DFT results

Q: What does DFT (PBEsol) give for the (10-10) face of Al3 Co1 La3 Si2 (P-62m, No. 189) (6.1 Å film)?
A: The work function Φ is 3.1 eV.

Task: estimate the BEEF-vdW result for a neutral H interstitial in VW7 (P4/mmm) (32-atom cell).
Answer: density of states N(E) averaged over approximately E_F ± 0.4 eV 0.421 states/eV per atom

Task: estimate the rMS-RPBEl result for a neutral Sr vacancy defect in ordered Ba0.5Sr0.5Mg2 (F-43m, No. 216) (24-atom cell).
Answer: density of states N(E) averaged over approximately E_F ± 0.4 eV 0.837 states/eV per atom

Task: estimate the SevenNet-l3i5 (machine-learned potential) result for Ga4 Hg1 Sb4 Te1 (R3m, No. 160) (remark: without LO-TO splitting).
Answer: ω_max(Γ) 173 1/cm

Q: What does DFT (LDA) give for the (11-20) surface of NiSiP2 (P3m1) (5.2 Å film)?
A: The work function Φ is 5.1 eV.

Task: estimate the MACE-MPA-0 (machine-learned potential) result for the (100) face of IrSi (iridium monosilicide) (P21/c, No. 14) (12.6 Å film).
Answer: surface formation energy 1.7 J/m^2

Task: estimate the hybrid DFT (HSE06) result for the (010) face of Cu1 Sc2 Se1 (Cmcm, No. 63) (10.5 Å film).
Answer: density of states N(E) averaged over approximately E_F ± 0.2 eV 0.425 states/eV per atom

Q: What does DFT (PBEsol) give for Ag2 Co3 Cu1 Ni6 Sn4 (Cm, No. 8)?
A: The density of states N(E) averaged over approximately E_F ± 0.4 eV is 0.917 states/eV per atom, the spin polarisation near the Fermi level is -31.13 %, the max. atomic spin moment m_s is 1.054 μ_B and the Ni3AgCu2Sn2–Ni3AgCo2Sn2 mixing energy (Pm endmembers as reference) is 7.393 meV/atom.